Calculated properties

According to DD-RSH-CAM, Li incorporated on the Mg sublattice in ordered Mg₀.₂₅Hg₀.₇₅S (P-43m) (remark: further charges may be stable) has a (+/-) transition level above the valence band of 0.73 eV and a (+/-) transition level below the conduction band of 0.98 eV.

According to PBE0, Al incorporated on the Zr sublattice adjacent to a vacant O site in monoclinic O₂Zr (remark: at or just beyond a band edge in HSE06) has a (-/2-) double acceptor level above the valence band of 5.65 eV and a (-/2-) double acceptor level below the conduction band of 0.32 eV.

At the HSE06 hybrid DFT level, a vacant Cu site in wurtzstannite Cu₂GeS₄Zn shows a (0/-) acceptor level above the valence band of 0.09 eV and a (0/-) acceptor level below the conduction band of 1.68 eV.

At the r2SCAN with HSE06 band edges level, Li incorporated on the Sr sublattice in Ba₂O₃Sr (Immm) shows a (0/-) acceptor level above the valence band of 0.52 eV and a (0/-) acceptor level below the conduction band of 3.03 eV.